Computed values

[DFT (r2SCAN)] Cd4Te3Se in #215: band edge's slope at 300 K (conduction edge at a fixed lattice) = -0.10 meV/K, band edge's zero point shift (conduction edge at a fixed lattice) = -14 meV, band edge's shift at 300 K (conduction edge at a fixed lattice) = -41 meV
[DFT (r2SCAN)] Cu3NbSe2S2 in #35: band edge's slope at 300 K (valence edge at a fixed lattice) = 0.08 meV/K, band edge's zero point shift (valence edge at a fixed lattice) = 12 meV, band edge's shift at 300 K (valence edge at a fixed lattice) = 29 meV
[DFT (r2SCAN)] ZnScRhO4 in Imma: band edge's slope at 300 K (conduction edge at a fixed lattice) = -0.20 meV/K, band edge's zero point shift (conduction edge at a fixed lattice) = -117 meV, band edge's shift at 300 K (conduction edge at a fixed lattice) = -147 meV
[DFT (r2SCAN)] MgCdSn2As4 in #82: band edge's slope at 300 K (conduction edge at a fixed lattice) = -0.09 meV/K, band edge's zero point shift (conduction edge at a fixed lattice) = -11 meV, band edge's shift at 300 K (conduction edge at a fixed lattice) = -32 meV
[DFT (r2SCAN)] GaAlSb2 in #160: band edge's slope at 300 K (valence edge at a fixed lattice) = 0.15 meV/K, band edge's zero point shift (valence edge at a fixed lattice) = 19 meV, band edge's shift at 300 K (valence edge at a fixed lattice) = 53 meV
[DFT (r2SCAN)] orthorhombic ZnSiN2: band edge's slope at 300 K (valence edge at a fixed lattice) = 0.22 meV/K, band edge's zero point shift (valence edge at a fixed lattice) = 183 meV, band edge's shift at 300 K (valence edge at a fixed lattice) = 219 meV
[DFT (r2SCAN)] In2Se5 in #9: band edge's slope at 300 K (valence edge at a fixed lattice) = 0.26 meV/K, band edge's zero point shift (valence edge at a fixed lattice) = 42 meV, band edge's shift at 300 K (valence edge at a fixed lattice) = 103 meV
[DFT (r2SCAN)] CaCu2S2 in #164: band edge's slope at 300 K (valence edge at a fixed lattice) = 0.08 meV/K, band edge's zero point shift (valence edge at a fixed lattice) = 35 meV, band edge's shift at 300 K (valence edge at a fixed lattice) = 45 meV
[DFT (r2SCAN)] YBi(PO4)2 in #119: band edge's slope at 300 K (conduction edge at a fixed lattice) = -0.63 meV/K, band edge's zero point shift (conduction edge at a fixed lattice) = -301 meV, band edge's shift at 300 K (conduction edge at a fixed lattice) = -412 meV
[DFT (r2SCAN)] tetragonal PbTiO3 in #99: band edge's slope at 300 K (conduction edge at a fixed lattice) = -0.12 meV/K, band edge's zero point shift (conduction edge at a fixed lattice) = -157 meV, band edge's shift at 300 K (conduction edge at a fixed lattice) = -182 meV
[DFT (r2SCAN)] ScAlN2 in Pmc21: band edge's slope at 300 K (valence edge at a fixed lattice) = 0.16 meV/K, band edge's zero point shift (valence edge at a fixed lattice) = 140 meV, band edge's shift at 300 K (valence edge at a fixed lattice) = 168 meV
[DFT (r2SCAN)] AgCdGaTe3 in #8: band edge's slope at 300 K (valence edge at a fixed lattice) = -0.01 meV/K, band edge's zero point shift (valence edge at a fixed lattice) = 10 meV, band edge's shift at 300 K (valence edge at a fixed lattice) = 5 meV